Simulation summary

formula, symmetry, method, result
La8CoRuPd2, #10, r²SCAN, electric field gradient Vzz at Co 10.0 ×10²¹ V/m²; asymmetry parameter η of the Co EFG tensor 0.05; absolute value of the nuclear quadrupole coupling constant of cobalt 102 MHz; highest ν_NQR(Co) 21.9 MHz; electric field gradient Vzz at Ru -4.01 ×10²¹ V/m²; asymmetry parameter η of the Ru EFG tensor 0.18
C17H13IN2O2Pd, P-1, r2SCAN+rVV10, electric field gradient Vzz at I 49.8 ×10²¹ V/m²; asymmetry parameter η of the I EFG tensor 0.12; absolute value of the nuclear quadrupole coupling constant of iodine 829 MHz; highest ν_NQR(I) 248 MHz
TiPd5Cu2, #55, r²SCAN, electric field gradient Vzz at Ti 2.39 ×10²¹ V/m²; asymmetry parameter η of the Ti EFG tensor 0.75; absolute value of the nuclear quadrupole coupling constant of titanium 14.3 MHz; highest ν_NQR(Ti) 2.87 MHz; electric field gradient Vzz at Cu -1.91 ×10²¹ V/m²; asymmetry parameter η of the Cu EFG tensor 0.24
Rb2CePd3S6, #69, r2SCAN+rVV10, electric field gradient Vzz at Ce -6.96 ×10²¹ V/m²; asymmetry parameter η of the Ce EFG tensor 0.16
SnGe(PO4)2, #12, r²SCAN, electric field gradient Vzz at Sn -8.18 ×10²¹ V/m²; asymmetry parameter η of the Sn EFG tensor 0.41; electric field gradient Vzz at Ge -4.10 ×10²¹ V/m²; asymmetry parameter η of the Ge EFG tensor 0.37; absolute value of the nuclear quadrupole coupling constant of germanium 19.4 MHz; highest ν_NQR(Ge) 3.21 MHz
Ti3MnPd2Al3, #189, r²SCAN, electric field gradient Vzz at Ti 0.87 ×10²¹ V/m²; asymmetry parameter η of the Ti EFG tensor 0.85; absolute value of the nuclear quadrupole coupling constant of titanium 5.19 MHz; highest ν_NQR(Ti) 1.03 MHz; electric field gradient Vzz at Mn 1.03 ×10²¹ V/m²; asymmetry parameter η of the Mn EFG tensor 0.00
ThS2Br2, #12, r2SCAN+rVV10, electric field gradient Vzz at Th 7.30 ×10²¹ V/m²; asymmetry parameter η of the Th EFG tensor 0.24; absolute value of the nuclear quadrupole coupling constant of thorium 549 MHz; highest ν_NQR(Th) 163 MHz; electric field gradient Vzz at Br -9.21 ×10²¹ V/m²; asymmetry parameter η of the Br EFG tensor 0.74
barium oxide, #194, r2SCAN+rVV10, electric field gradient Vzz at Ba -1.10 ×10²¹ V/m²; asymmetry parameter η of the Ba EFG tensor 0.00; absolute value of the nuclear quadrupole coupling constant of barium 6.27 MHz; highest ν_NQR(Ba) 3.13 MHz; electric field gradient Vzz at O -0.37 ×10²¹ V/m²; asymmetry parameter η of the O EFG tensor 0.00
Co2ZnAl, #123, r²SCAN, electric field gradient Vzz at Co 0.76 ×10²¹ V/m²; asymmetry parameter η of the Co EFG tensor 0.00; absolute value of the nuclear quadrupole coupling constant of cobalt 7.74 MHz; highest ν_NQR(Co) 1.66 MHz; electric field gradient Vzz at Zn -0.16 ×10²¹ V/m²; asymmetry parameter η of the Zn EFG tensor 0.00
LiH2SeI, #51, r2SCAN+rVV10, electric field gradient Vzz at Li 0.022 ×10²¹ V/m²; asymmetry parameter η of the Li EFG tensor 0.27; absolute value of the nuclear quadrupole coupling constant of lithium 0.021 MHz; highest ν_NQR(Li) 0.011 MHz; electric field gradient Vzz at H 1.58 ×10²¹ V/m²; asymmetry parameter η of the H EFG tensor 0.15
CsNa2VSe4, I-42m, r2SCAN+rVV10, electric field gradient Vzz at Se 4.93 ×10²¹ V/m²; asymmetry parameter η of the Se EFG tensor 0.01
BaSr2Cu, Cmcm, r2SCAN+rVV10, electric field gradient Vzz at Ba -5.81 ×10²¹ V/m²; asymmetry parameter η of the Ba EFG tensor 0.07; absolute value of the nuclear quadrupole coupling constant of barium 33.2 MHz; highest ν_NQR(Ba) 16.6 MHz; electric field gradient Vzz at Sr 1.12 ×10²¹ V/m²; asymmetry parameter η of the Sr EFG tensor 0.97